First-principles data

With r2SCAN, we obtain for monoclinic ScHf5N3 (No. 12) (remark: 50% if the elements aren't told apart) a Wulff area ratio A_{hkl}/A_total for the dominant form of 23 %.